Simulation summary

single Nb adatom on bare Ti-terminated TiN(111), not reacted with the substrate by RPBE (remark: the same calculation in r2SCAN+rVV10 missed its lab check; the program warned about an electronic state; the slab's magnetism may be an artefact) -> binding energy against the free atom (positive if bound) 5.01 eV